DFT results

| Crystal | Symmetry | Case | Theory | Remark | Result |
|---|---|---|---|---|---|
| monoclinic HfO2 | P21/c | interstitial W, charge +3, spin 1/2, about C1 symmetry, nucleus: Hf with 7 O at 2.04 to 2.25 Å, 3.86 Å from the atom with the most spin | r2SCAN on HSE06 geometries | - | net spin on the atom (in its Voronoi cell) 0.003 electrons |
| calcium difluoride | Fm-3m, No. 225 | H interstitial next to F-site O (H(i)–O(F)), lowest-energy structure taken separately for each charge | hybrid DFT (HSE06) | the supercell may bias an open shell's anisotropy; not checked against measurements | transition level above the valence band top at a hydrostatic volume change of -1.5% (+1/0) 1.957 eV; transition level above the valence band top at a hydrostatic volume change of +1.5% (+1/0) 2.013 eV; transition level above the valence band top at -2% biaxial strain in the (001) plane in the most favourable orientation (+1/0) 1.962 eV; transition level above the valence band top at +2% biaxial strain in the (001) plane in the most favourable orientation (+1/0) 1.993 eV; transition level above the valence band top at -1% strain under uniaxial stress along [110] in the most favourable orientation (+1/0) 1.992 eV; transition level above the valence band top at +1% strain under uniaxial stress along [110] in the most favourable orientation (+1/0) 2.004 eV |
| H_i in a-Ga-Zn-O (Ga:Zn = 1:1) | - | model 3 (162 atoms/cell) | DFT (r2SCAN) | a learned potential made the glass; not checked against measurements | mean energy over all O sites, relative to the most stable form found (charge +1) 0.92 eV; standard deviation of the energy over all O sites (charge +1) 0.41 eV |
| N impurity at the (10-12) symmetric tilt boundary with [1-210] tilt axis in hexagonal close-packed Ru | - | Γ = 1/0.69 atoms/nm² | DFT (r2SCAN) | only its sign was checked against measurements | Rice-Wang change in the work of separation per solute atom (negative if embrittling) (solute at its most stable site on either fracture surface) -1.68 eV; change in the work of separation per area (solute at its most stable site on either fracture surface) -0.39 J/m² |